DFT results

Q: What does HISS give for CaLaAu<sub>2</sub>Pb<sub>2</sub> (P-3m1)?
A: The density of states within about 0.2 eV of the Fermi energy is 0.315 states/eV per atom.

Task: estimate the r2SCAN result for HfCr<sub>3</sub>Al<sub>2</sub>C<sub>2</sub> (P3m1).
Answer: elastic stiffness constant C<sub>33</sub> 320.1 GPa, elastic stiffness constant C<sub>44</sub> 143.9 GPa, Voigt-Reuss-Hill Poisson ratio ν<sub>VRH</sub> 0.209, v<sub>L</sub> (polycrystal) 7.100 km/s, polycrystalline transverse sound velocity 4.305 km/s and Debye temperature (elastic) 615.1 K